| formula | space group | method | remark | ΔH_mix relative to NaSr₃BiO₆ (R3̄c) and NaSr₃SbO₆ (R3̄c) [meV per atom] |
|---|---|---|---|---|
| Na₂Sr₆BiSbO₁₂ | No. 148 | B3LYP | doubtful: it includes the strain energy of another functional's geometry | 1.820 |